When Au on Hf's site in HfSiO4 [I41/amd] is calculated with hybrid DFT (HSE06), the d$_{min}$(Au–O), q = 0 is 2.00 Å, the Δr(Au) from the lattice site, q = 0 is 0.35 Å, the d$_{min}$(Au–O), q = -1 is 2.02 Å, the Δr(Au) from the lattice site, q = -1 is 0.09 Å, the d$_{min}$(Au–O), q = -2 is 2.17 Å and the Δr(Au) from the lattice site, q = -2 is 0.00 Å.

When Au on Dy's site in Dy2O3 [Ia-3] (on the 24d site with 6 O neighbours at a mean 2.28 Å) is calculated with hybrid DFT (HSE06), the d$_{min}$(Au–O), q = +2 is 2.02 Å, the Δr(Au) from the lattice site, q = +2 is 0.07 Å, the d$_{min}$(Au–O), q = 0 is 1.99 Å, the Δr(Au) from the lattice site, q = 0 is 0.22 Å, the d$_{min}$(Au–O), q = -2 is 2.01 Å and the Δr(Au) from the lattice site, q = -2 is 1.15 Å.